A surface Cu atom (bonded to H and 9 Cu, and to Si of the adsorbate; level with the adsorbate-free surface's top heavy atom; one of 2 alike) beside intact adsorbed SiH3(NEt2) on Cu(111) (clean surface) (areal coverage of 1.14 per square nanometer) was studied in r²SCAN+rVV10, where its internuclear distance of the copper-hydrogen bond equals 1.63 Å, its Cu-Cu bond length (min) equals 2.49 Å, its upper end of the Cu–Cu bond-length range equals 2.63 Å and its Cu–Si(ads) bond length equals 2.32 Å.